Computed values

Crystal & Symmetry & Case & Method & Remark & Result \\
\hline
rhombohedral HfSn$_{3}$S$_{8}$ & R$\bar{3}$m & Cl$_{S}$ (next to 1 Hf and 2 Sn), 12.5% Cl substitution & DFT-PBE & - & length of lattice vector a 7.420 Å; c lattice constant 18.51 Å; average of the 3 shortest interatomic distances from the doping site 2.817 Å; relative change in volume per atom 3.417 % \\
δ-GaSe & - & 2D sheet, 2 ML & r2SCAN+D3(BJ)-ATM & - & cleavage energy E$_{cl}$ 0.22 J/m^2 \\
monoclinic Ta$_{2}$Nb$_{2}$Mo$_{2}$C$_{3}$ & C2/m & - & DFT-PBEsol & - & shortest nearest-neighbor distance 2.132 Å \\
BaPbSr2Hf4O12 & P4/mmm & - & DFT-r2SCAN & - & V/N 14.0 Å³ per atom \\
alpha-Cs3Sb2Cl9 & P321 & neutral O interstitial, 28-atom cell, from the pure elements & SevenNet-0+D3(BJ) (machine-learned potential) & - & energy of formation 0.56 eV \\
monoclinic Ga$_{4}$Al$_{2}$As$_{5}$N & Pm & neutral V$_{Al}$ (next to 1 N), 24-atom cell, chemical potentials of the pure elements & DFT (LDA) & doubtful: it includes the strain energy of another functional's geometry & energy of formation 3.54 eV \\
rhombohedral NaCrSSe & R3m & (11$\bar{2}$0) face, film 7.4 angstroms in thickness & DFT (LDA) & - & maximum local spin moment 3.004 μ_B \\
cubic BaAl$_{2}$ & Fd$\bar{3}$m & - & optB86b-vdW & - & DOS within ~0.4 eV of E$_{F}$ 0.511 states/eV per atom \\
trigonal ordered Cd$_{0.5}$Mg$_{0.5}$Te & P3m1 & - & r2SCANh & - & theoretical widest gap in the density of states around E$_{F}$ 2.253 eV; theoretical HOMO-LUMO energy gap ΔE$_{HL}$ 2.253 eV \\
orthorhombic CoNiSi$_{2}$ & Pmm2 & (110) face, film 6.5 angstroms in thickness & DFT-PBEsol & - & average distance from each atom to its closest neighbor 2.292 Å; height difference between the highest and lowest nuclei in the film 4.402 Å; shortest nearest-neighbor distance 2.211 Å \\
GeP & - & sheet & DFT-PBE & - & EA 4.06 eV \\
hexagonal NbCrGe & P$\bar{6}$2m & (10$\bar{1}$0) face, film 11.6 angstroms in thickness & DFT-r2SCAN & doubtful: it includes the strain energy of another functional's geometry & specific surface energy 2.59 J/m^2 \\